non-crystalline InGaZnO4, Zn atom (neighbours O at 1.91, 1.94 and 1.98 Å; H at 1.71 Å; nearest metal Zn at 2.87 Å; 1.71 Å from the defect) at interstitial H (charge -1; as H on metal; nearest metals Zn at 1.7 Å, In at 1.9 Å, Zn at 2.7 Å, In at 2.9 Å and Ga at 3.3 Å)
functional: LAK on r2SCAN geometries
remark: such values missed their lab check; a learned potential made the glass; usually not the lowest form at this charge; includes a lasting rearrangement of the glass
quadrupole coupling C_Q of ⁶⁷Zn: 21.2 MHz
field-gradient asymmetry η: 0.78